DFT results

With r²SCAN+rVV10, we obtain for the reaction HfCl4 → HfCl3* + Cl* at a full inhibitor layer of diethyl sulfide (bound by Et2S → C4H9S* + ½ H2; 2.7 per nm²), less one molecule per cell, on bare Cu(111) slab (A = 1.48 nm² per cell) (remark: the inhibitors move aside, over an unknown barrier) a Bader net atomic charge of the reacting Cu at the saddle point of 0.02 e, a Bader net atomic charge of the reacting Hf at the saddle point of 2.19 e and a Bader net atomic charge of the reacting Cl at the saddle point of -0.61 e.